DFT results

| crystal | space group | functional | formation energy per atom [eV per atom] |
|---|---|---|---|
| MgYPd | #189 | GGA-PBEsol | -0.7 |